First-principles data

Within rev-vdW-DF2//r2SCAN+rVV10, the reaction O-H* + O-Sn(NMe2)3* → (O)2Sn(NMe2)2* + HNMe2 (later ligand exchange; following O-H* + Sn(NMe2)4 → O-Sn(NMe2)3* + HNMe2; the grafted Sn is bonded to one O and one OH of the surface) on hydroxylated β-Ga2O3(010), with 5.8 terminal OH and 5.8 bridging OH per nm² (1.37 nm² cell) (remark: not checked against measurements) is found to have a desorption energy of the gaseous product of 1.42 eV. The reaction O-H* + Hf(NMe2)4 → O-Hf(NMe2)3* + HNMe2 (first ligand exchange) on GaN(0001), with OH on three in four of the top Ga atoms and H2O on the rest (1.05 nm² cell) was studied in rev-vdW-DF2//r2SCAN+rVV10 (remark: not checked against measurements; includes a rearrangement after desorption; other bonds change too; the polar slab has an unscreened field), where its desorption energy of the gaseous product equals -0.63 eV. Within rev-vdW-DF2//r2SCAN+rVV10, the reaction O-H* + TiCl4 → O-TiCl3* + HCl on disordered RuO2 layer on Ru(0001), with 3.8 OH per nm² (a model of ruthenium's native oxide) (1.57 nm² cell) (remark: not checked against measurements; its electronic state is in doubt; one patch of a glass that a learned potential made; other bonds change too) is found to have a desorption energy of the gaseous by-product of 0.32 eV. Within RPBE//r2SCAN+rVV10, the etch step *Ni + *OH + HBr(g) → *Ni-Br + H2O(g) (HBr turning OH into H2O; once the site has reacted with 1 HBr) on bare NiO(100) surface (1.38 nm² supercell) (remark: not checked against measurements; includes a rearrangement after desorption; no Hubbard U) is found to have a product desorption energy of -0.68 eV. Within r2SCAN+rVV10, the reaction O-H* + (O)2WF4* → (O)3WF3* + HF (later ligand exchange; following O-H* + WF6 → O-WF5* + HF and then O-H* + O-WF5* → (O)2WF4* + HF; the grafted W is bonded to two O of the surface) on a-SiO2 with 4.1 OH/nm² (1.45 nm² supercell) (remark: not checked against measurements; includes a rearrangement after desorption; may be largely strain; one patch of a glass that a learned potential made) is found to have a desorption energy of the gaseous product of -0.76 eV. Within r2SCAN+rVV10, the etch step *RuO3 + *Cl → RuO3Cl(g) (the Ru is an adatom, and takes Cl from the terrace) on Ru(0001) + 1.0 Cl nm⁻² (terrace) (1.01 nm² supercell) (remark: not checked against measurements; a structure isn't fully relaxed; the open-shell product is less sure) is found to have a product desorption energy of 6.24 eV. Within rev-vdW-DF2//r2SCAN+rVV10, the etch step *ReCl4 + *Cl → ReCl5(g) (the Re is an adatom, and takes Cl from the terrace) on Re(0001) + 5.7 Cl nm⁻² (terrace) (1.05 nm² supercell) (remark: not checked against measurements; a structure isn't fully relaxed; the open-shell product is less sure) is found to have a product desorption energy of 4.01 eV and a desorption energy of the gas-phase product from its most stable adsorbed configuration found of 4.31 eV. Within RPBE//r2SCAN+rVV10, the reaction O-H* + GaMe3 → O-GaMe2* + CH4 (first ligand exchange) on Si(100)-(2×1) with OH-Si-Si-H dimers, all oriented the same way along the row (1.18 nm² supercell) (remark: not checked against measurements; includes a rearrangement after desorption) is found to have a desorption energy of the gaseous product of -0.29 eV. Within HSE06-D3(BJ)//r2SCAN+rVV10, the reaction N-H* + Ta(NtBu)(NEt2)3 → N-Ta(NtBu)(NEt2)2* + HNEt2 (first ligand exchange) on β-Si3N4(0001) surface with 6.0 NH2/nm² and 6.0 NH/nm² (1.50 nm² supercell) (remark: not checked against measurements; includes a rearrangement after desorption) is found to have a desorption energy of the gaseous product of -0.59 eV. Within ωB97M-V//r2SCAN+rVV10, the etch step *OH + *OH → *O + H2O(g) (H2O forming from OH and a neighbouring OH; once the site has reacted with 2 HCl) on uncovered amorphous HfO2 surface (1.19 nm² supercell) (remark: not checked against measurements; a better way to the gas may need less; one patch of a glass that a learned potential made) is found to have a product desorption energy of 1.29 eV. Within rev-vdW-DF2//r2SCAN+rVV10, the etch step *MoF3 + *F → MoF4(g) (the Mo is an adatom, and takes F from the terrace) on Mo(110) with 3.6 F per nm² on its terrace (1.12 nm² cell) (remark: not checked against measurements; a structure isn't fully relaxed; the open-shell product is less sure) is found to have a product desorption energy of 4.02 eV and a desorption energy of the gas-phase product from its most stable adsorbed configuration found of 4.50 eV. Within r2SCAN+rVV10, the reaction H* + H* → H2(g) (recombinative desorption) at neighbouring atoms of two dimers in one row (Si-H and Si-H) on otherwise clean Si(001)-2×1 with one Sb atom substituted at the nearest equivalent top-layer site that is not bonded to the site (2.36 nm² supercell) (remark: not checked against measurements; a bare dimer is flat rather than buckled in some state; includes a rearrangement after desorption) is found to have a desorption energy of the gaseous product of -0.13 eV.